Ga1 Se1 Te1 Tl1 (P-3m1) by PBE+D3(BJ) => electronic density of states near the Fermi level (within about 0.2 eV) 0.138 states/eV per atom
Ag, (001)-oriented surface, 16.0 Å film by SCC-DFTB (tight binding) => electronic density of states near the Fermi level (within about 0.2 eV) 0.331 states/eV per atom
ordered Co2Hf0.5Zr0.5Si2 (C2/m), (010)-oriented surface, 7.4 Å film by PBEsol => electronic density of states near the Fermi level (within about 0.2 eV) 1.022 states/eV per atom
Si1 Ti1, (010)-oriented slab, about 12 Å thick, with Zr for the outermost Ti by PBE => electronic density of states near the Fermi level (within about 0.2 eV) 0.651 states/eV per atom
Mn1 P2 Ru1 (Pmc21), (010)-oriented surface, 18.3 Å film by PBE => electronic density of states near the Fermi level (within about 0.2 eV) 0.597 states/eV per atom, near-EF spin polarization -21.81 %, maximum site-projected spin moment 1.131 μ_B
ordered Zr0.2Ti0.8N (Immm), (001)-oriented surface, 15.2 Å film by PBEsol => electronic density of states near the Fermi level (within about 0.2 eV) 0.457 states/eV per atom
Au1 O2, (001)-oriented slab, about 7 Å thick, with Sb for the outermost Au by PBE+D3(BJ) => electronic density of states near the Fermi level (within about 0.2 eV) 0.261 states/eV per atom
alpha-TiCl3, two-dimensional (2D) nanosheet, 2 layers by PBE+D3(BJ) => electronic density of states near the Fermi level (within about 0.2 eV) 0.671 states/eV per atom, near-EF spin polarization 99.98 %, maximum site-projected spin moment 0.740 μ_B